Simulation summary

formula & symmetry & system & method & remark & electronic density of states near the Fermi level (within about 0.4 eV) [states/eV per atom] \\
\hline
PdNiAgIn$_2$ & No. 156 & Au incorporated on the Pd sublattice (next to 6 Ag, 2 In and 3 Ni), 1 of 6 replaced & BEEF-vdW & - & 0.472 \\
Pt$_4$Au$_8$GaSn$_{11}$ & No. 5 & - & r2SCAN+SOC & - & 0.370 \\
La$_4$Sn$_3$PbO$_4$ & No. 107 & - & DFT-PBEsol & doubtful & 0.268 \\
Ti$_5$Sn$_2$ & No. 12 & Nb incorporated on the Ti sublattice (site 1 of 3), 1 of 20 replaced & r2SCAN+D3(BJ) & - & 1.020 \\
NbW$_2$AlN$_4$ & No. 6 & neutral N monovacancy (site 2 of 4), 32 atoms per supercell & rev-vdW-DF2 & - & 0.364 \\
MnNiN$_2$ & No. 122 & - & HSE12 & - & 0.460 \\
Hf$_3$Zr$_4$CN$_6$ & No. 1 & O incorporated on the N sublattice (site 1 of 6), 1 of 12 replaced & DFT-PBEsol & - & 0.294 \\
Nb$_4$AlC$_2$P & No. 187 & - & v2-sregTM & - & 0.381 \\
D019 WIr3 & P63/mmc & Sn substituting for W, 1 in 6 & r2SCAN+rVV10 & - & 0.457 \\
Cr$_{23}$C$_6$ & No. 225 & Re incorporated on the Cr sublattice (12-fold site), 1 of 23 replaced & DFT-HSE06 & - & 0.503 \\
TaRhCu4 & F-43m & neutral H interstitial, 24-atom cell & N12 & - & 0.368 \\
Zr$_3$B$_4$ & No. 71 & - & r2SCAN+rVV10 & - & 0.419 \\
LaPd$_4$Se$_2$ & No. 136 & S incorporated on the Se sublattice, 1 of 8 replaced & SCAN & - & 0.467 \\
BaSr2Cu & R3m & Na substituting for Sr (site 1 of 2), 1 in 14 & HSEsol & - & 0.838 \\
TaNbMoAl$_9$ & No. 42 & Sn incorporated on the Al sublattice (next to 8 Al, 2 Mo and 2 Nb), 1 of 27 replaced & r2SCAN+SOC & - & 0.346 \\
Hf$_6$CN$_5$ & No. 10 & neutral O interstitial defect, 24 atoms per supercell & DFT (LDA) & - & 0.204 \\
AuIn & No. 194 & - & optB88-vdW & - & 0.408 \\
Ir3RhIn4 & I4/mmm & neutral Ir vacancy (8-fold site), 32-atom cell & DFT-PBEsol & - & 0.483 \\
Sr8Mg & I4/mmm & - & DFT-PBEsol & - & 1.222 \\
TaNi$_6$Cu$_5$ & No. 10 & neutral Cu on the Ni site (next to 7 Cu, 4 Ni and 1 Ta), 24 atoms per supercell & DFT-HSE06 & - & 0.309 \\
TiWP$_2$ & No. 164 & Zr incorporated on the W sublattice, 1 of 9 replaced & r2SCAN+SOC & - & 0.480 \\
ZrTi$_2$Pt$_9$ & No. 123 & - & TM & doubtful: the average over energy may be far from the value at the Fermi level itself, and can even change the other way & 0.552 \\
MgLa$_{14}$Bi & No. 123 & neutral La monovacancy (site 1 of 5), 32 atoms per supercell & DFT-PBEsol & - & 1.408 \\
Ba$_3$Pd$_2$Ag$_7$ & No. 12 & - & DFT-r2SCAN & - & 0.440 \\